First-principles data

formula & symmetry & case & method & remark & result \\
\hline
HgCu & P-6m2 & - & PET-OMAD-S (machine-learned potential) & without LO-TO splitting & highest phonon wavenumber at q = 0 (without LO–TO splitting) 192 cm^-1 \\
Al3ScN4 & Pm & +3% (100) biaxial strain, out-of-plane dimension fixed & DFT-r2SCAN & - & strain energy per atom 27.44 meV per atom; average in-plane stress (σxx + σyy)/2 (tensile > 0) 12.40 GPa \\